Calculations on polar orthorhombic Hf$_{0.5}$Zr$_{0.5}$O$_{2}$ with Si substituting for 3.12% of the cations (stress-free, one quasi-random Zr16Hf15SiO64 cell) with r2SCAN+rVV10 yield an effective coordination number of oxygen of 3.3 and an average bond distance of O to its bonded neighbors of 2.112 Å. Calculations on Ti:Hf$_{0.5}$Zr$_{0.5}$O$_{2}$ in the non-polar Pbcn phase, 6.25% Ti on cation sites (clamped to the polar phase's (001) plane at 0% biaxial strain, in its own lowest orientation, one quasi-random Hf15Zr15Ti2O64 cell) with r2SCAN+rVV10 yield an effective coordination number of oxygen of 2.9 and an average bond distance of O to its bonded neighbors of 2.089 Å. Calculations on polar orthorhombic (Pca21) Hf0.5Zr0.5O2 with La on 6.25% of the cation sites and compensating vacancies on 1.56% of the O sites ((001) film at 0% biaxial strain, one quasi-random Hf15Zr15La2O63 cell) with r2SCAN+rVV10 yield an effective coordination number of oxygen of 3.3 and an average bond distance of O to its bonded neighbors of 2.141 Å. Calculations on the polar Pca2₁ phase of Hf$_{0.5}$Zr$_{0.5}$O$_{2}$ with 6.25 cat.% Sc and compensating vacancies on 1.56% of O sites ((001) film at -1% biaxial strain, one quasi-random Hf15Zr15Sc2O63 cell) with r2SCAN+rVV10 yield an effective coordination number of oxygen of 3.4 and an average bond distance of O to its bonded neighbors of 2.126 Å. With r2SCAN+rVV10, we obtain for tetragonal (P42/nmc) Hf0.5Zr0.5O2 with Ge on 6.25% of the cation sites and uncompensated vacancies on 3.12% of the O sites (stress-free, one quasi-random Hf15Zr15Ge2O62 cell) an effective coordination number of oxygen of 3.2 and an average bond distance of O to its bonded neighbors of 2.127 Å. Calculations on the polar Pca2₁ phase of Hf$_{0.5}$Zr$_{0.5}$O$_{2}$ with 6.25 cat.% Be and compensating vacancies on 3.12% of O sites (stress-free, one quasi-random Hf15Zr15Be2O62 cell) with r2SCAN+rVV10 yield an effective coordination number of oxygen of 3.1 and an average bond distance of O to its bonded neighbors of 2.077 Å. Calculations on polar orthorhombic (Pca21) Hf0.5Zr0.5O2 with Gd on 6.25% of the cation sites and compensating vacancies on 1.56% of the O sites ((001) film at -3% biaxial strain, one quasi-random Hf15Zr15Gd2O63 cell) with r2SCAN+rVV10 yield an effective coordination number of oxygen of 3.4 and an average bond distance of O to its bonded neighbors of 2.116 Å. Calculations on Hf$_{0.5}$Zr$_{0.5}$O$_{2}$ in the monoclinic P21/c structure, Ca content 3.12% of cation sites, oxygen-vacancy content 1.56% compensating and 1.56% uncompensated, per oxygen site (stress-free, one quasi-random Zr16Hf15CaO62 cell) with r2SCAN+rVV10 yield an effective coordination number of oxygen of 3.4 and an average bond distance of O to its bonded neighbors of 2.133 Å.